- Pb2Y (I4_1/amd): DFT (LDA) min. optical phonon freq. at Γ (imag. as negative) 12.02 cm-1
- ordered In0.5Ga0.5As (P3m1), lattice fixed to that of InGaP2: optB88-vdW min. optical phonon freq. at Γ (imag. as negative) 40.36 cm-1
- MgGeO3 (Pbca), -0.75% biaxial strain in the (001) plane: hybrid DFT (HSE06) min. optical phonon freq. at Γ (imag. as negative) 59.98 cm-1
- Cr6Fe7 (R-3m): PET-OMat-S (machine-learned potential) min. optical phonon freq. at Γ (imag. as negative) 87.87 cm-1